According to mTASK, P3O4Br (No. 123) has a calculated band gap of 0.24 eV. According to MACE-MPA-0 (machine-learned potential), PbTe (No. 194) has a highest zone-centre vibration of the computed cell of 99.83 cm⁻¹.